{"compound": "hafnium zirconium titanium oxide HfZr2TiO8", "space_group": "#21", "system": "+1.6% uniaxial strain along [001], other dimensions held", "method": "DFT (r2SCAN)", "remark": "without LO-TO splitting", "highest zone-center phonon [cm-1]": 799}
{"compound": "copper aluminum oxide CuAlO2", "space_group": "#123", "method": "DFT-PBEsol", "density of states within about 0.2 eV of the Fermi level [states/eV per atom]": 0.274, "mean Fermi velocity [10⁵ m/s]": 1.802}
{"compound": "aluminum gallium nitride Al2Ga3N5", "space_group": "#160", "method": "DFT-PBEsol", "formation energy [eV/atom]": -0.9}
{"compound": "lithium indium telluride LiInTe2", "space_group": "#115", "method": "MS2", "volume [Å³/atom]": 33}
{"compound": "InGaPSb", "space_group": "#25", "system": "-0.8% biaxial strain in the (001) plane", "method": "DFT-PBE", "volume [Å³/atom]": 28}
{"compound": "CdRuP2", "space_group": "R3m", "method": "vdW-DF", "volume [Å³/atom]": 22}
{"compound": "titanium ruthenium oxide TiRuO3", "space_group": "#161", "method": "DFT-PBE", "formation energy [eV/atom]": -2.0}
{"compound": "PdNiSi2", "space_group": "P4mm", "system": "at 1.5 GPa", "method": "PET-MAD-S 1.6 (machine-learned potential)", "remark": "without LO-TO splitting", "highest zone-center phonon [cm-1]": 401}
{"compound": "zincblende GaP", "method": "PBE+D3(BJ)", "remark": "doubtful", "electron effective mass [m_e]": 0.31, "measured": "electron mass = 0.35 m_e (zincblende)"}
{"compound": "kalsilite (KAlSiO4)", "space_group": "#173", "method": "MS2", "remark": "doubtful: it includes the strain energy of another functional's geometry", "formation energy [eV/atom]": -2.9, "measured": "formation enthalpy = -2111.8 kJ/mol (kalsilite, 298 K)"}
{"compound": "Zn2As2O7", "space_group": "#12", "method": "PW91", "remark": "doubtful: it includes the strain energy of another functional's geometry", "formation energy [eV/atom]": -1.1}
{"compound": "scandium aluminum carbide ScAl3C3", "space_group": "#194", "method": "hybrid DFT (HSE06)", "computed band gap [eV]": 0.7}
{"compound": "rhenium oxide Re3O4", "space_group": "#166", "system": "at 6 GPa", "method": "DFT-PBEsol", "volume [Å³/atom]": 10}
{"compound": "vanadium oxide VO2", "space_group": "#62", "method": "PW91", "remark": "doubtful: it includes the strain energy of another functional's geometry", "formation energy [eV/atom]": -2.4, "measured": "V2O4 (α, P21/c): formation enthalpy = -341.1 kcal/mol, or -2.465 eV/atom (298 K)"}
{"compound": "ruthenium nickel silicide RuNiSi4", "space_group": "#166", "system": "at 6 GPa", "method": "DFT-PBE", "density of states within about 0.2 eV of the Fermi level [states/eV per atom]": 0.345}
{"compound": "Al5P3Sb2", "space_group": "R3m", "method": "DFT-PBE", "hole mass (harmonic mean over directions) [m_e]": 0.249}
{"compound": "Ba3WO6", "space_group": "R-3", "system": "+0.8% biaxial strain in the (0001) plane", "method": "CHGNet 0.3.0 (machine-learned potential)", "volume [Å³/atom]": 19}
{"compound": "L12 Ni3Mn", "space_group": "Pm-3m", "method": "MACE-MPA-0 (machine-learned potential)", "formation energy [eV/atom]": -0.1}
{"compound": "CsKTeCl6", "space_group": "F-43m", "system": "+4.5% biaxial strain in the (111) plane", "method": "DFT-PBE", "volume [Å³/atom]": 35}
{"compound": "intermetallic WNb2Mo3Co7", "space_group": "#160", "system": "+1.5% biaxial strain in the (11-20) plane, other dimensions held", "method": "DFT (r2SCAN)", "remark": "doubtful", "energy relative to the unstrained cell [meV/atom]": 9.451, "mean in-plane stress, positive in tension [GPa]": 7.280}
{"compound": "wurtzite ZnTe", "space_group": "P63mc", "system": "-2% uniaxial strain along [0001]", "method": "DFT-PBEsol", "lowest optical phonon at the zone centre (negative if imaginary) [cm⁻¹]": 36.84}
{"compound": "alpha-NiS", "space_group": "P63/mmc", "system": "+1% uniaxial strain along [1-100]", "method": "DFT-PBE", "remark": "doubtful", "mean Fermi velocity [10⁵ m/s]": 3.484}
{"compound": "cobalt nickel cadmium carbide Co3Ni3Cd2C2", "space_group": "#47", "method": "MACE-MPA-0 (machine-learned potential)", "lowest optical phonon at the zone centre (negative if imaginary) [cm⁻¹]": 73.16}
{"compound": "CdBeSSe", "space_group": "#25", "method": "DFT-PBEsol", "computed band gap [eV]": 1.5}